Computed values

When Ga4AlP2As3 in R3m (-0.75% biaxial strain in the (0001) plane) is calculated with PBEsol, the lattice constant a is 3.914 Å, the c is 48.45 Å, the mass per unit volume is 4.592 g/cc, the nearest-neighbor distance averaged over all atoms is 2.387 Å, the shortest bond length from Ga to its first coordination sphere is 2.354 Å and the longest Ga–X distance (X = first-shell neighbor) is 2.452 Å.

We ran PBEsol on digallium pentatelluride (Ga2Te5) in I4/m and found that its lattice constant a is 7.871 Å, its c is 6.811 Å, its mass per unit volume is 6.119 g/cc and its nearest-neighbor distance averaged over all atoms is 2.703 Å. In experiments on it, a = 7.913, c = 6.848 Å (tetragonal) and the density is 5.85 g/cm³ (tetragonal).

We ran PBEsol on β-InGaO3 ((001)-plane biaxial strain: +1.6%) and found that its lattice constant a is 13.21 Å, its cell parameter along the b axis is 3.284 Å, its c is 5.963 Å, its mass per unit volume is 6.107 g/cc, its nearest-neighbor distance averaged over all atoms is 1.910 Å and its shortest bond length from O to its first coordination sphere is 1.832 Å.

We ran PBE on SnGe4SiN8 in C2/m and found that its lattice constant a is 10.23 Å, its cell parameter along the b axis is 5.894 Å, its c is 5.952 Å, its mass per unit volume is 6.202 g/cc, its nearest-neighbor distance averaged over all atoms is 1.945 Å and its conventional unit cell angle β is 125.0 deg.

We ran PBEsol on YbMn2SbBi in P3m1 (+0.8% strain applied along the [0001] axis) and found that its lattice constant a is 4.379 Å, its c is 7.399 Å, its mass per unit volume is 8.293 g/cc, its nearest-neighbor distance averaged over all atoms is 2.738 Å, its shortest bond length from Yb to its first coordination sphere is 3.121 Å and its longest Yb–X distance (X = first-shell neighbor) is 3.152 Å.

We ran PBE on L12 Fe3Pt in Pm-3m and found that its lattice constant a is 3.735 Å, its mass per unit volume is 11.55 g/cc and its nearest-neighbor distance averaged over all atoms is 2.641 Å. In the lab, it shows a = 3.727 Å (Cu3Au type (L1_2)).

We ran PBE on WMoAl10 in P312 (-1.5% strain applied along the [11-20] axis) and found that its lattice constant a is 4.909 Å, its c is 8.908 Å, its mass per unit volume is 4.955 g/cc, its nearest-neighbor distance averaged over all atoms is 2.752 Å, its shortest bond length from Mo to its first coordination sphere is 2.747 Å and its longest Mo–X distance (X = first-shell neighbor) is 2.852 Å.

When Cs2TlFeF6 in Fm-3m is calculated with LDA, the lattice constant a is 8.968 Å, the mass per unit volume is 5.895 g/cc and the nearest-neighbor distance averaged over all atoms is 2.241 Å. Experimentally, it has a = 9.222 Å (cubic elpasolite).